Calculated properties

* Ti2Ta3C3Br (space group P-3m1): r²SCAN+rVV10 magnetization M 0.0 μB per atom
* P3 Y1 Zn3 (space group R3m): r²SCAN+rVV10 magnetization M 0.0 μB per atom
* tetragonal yttrium niobate (space group I41/a): PBE magnetization M 0.0 μB per atom
* LaF3 (space group P63/mmc): HSE06 magnetization M 0.0 μB per atom
* KBi2CuS4 (space group Cmc21): r²SCAN+D3 magnetization M 0.0 μB per atom
* Al1 Pt1 Sr1 (space group Pnma): r2SCAN magnetization M 0.0 μB per atom
* Mn1 O6 V3 (space group R3): r²SCAN+rVV10 magnetization M 0.0 μB per atom
* Al1 Be2 F8 Rb1 (space group P-3): r2SCAN magnetization M 0.0 μB per atom
* Al1 Cu2 (space group R3m): r²SCAN+D4 magnetization M 0.0 μB per atom
* Na3AlF6 (space group Fm-3m): r²SCAN0 magnetization M 0.0 μB per atom
* Cs2AgCuO4 (space group Amm2): r2SCAN magnetization M 0.0 μB per atom
* LaCoAl4 (space group Pmma): r2SCAN magnetization M 0.0 μB per atom
* Ba4 Cd1 S5 (space group R-3m): r²SCAN+rVV10 magnetization M 0.0 μB per atom
* Fe1 O6 Os1 Sr2 (space group P4/mmm): r²SCAN+U magnetization M 0.0 μB per atom
* YMoC2 (space group Pnma): r2SCAN magnetization M 0.0 μB per atom
* Al1 Co1 Fe4 O8 (space group R3m): r²SCAN+U magnetization M 1.1 μB per atom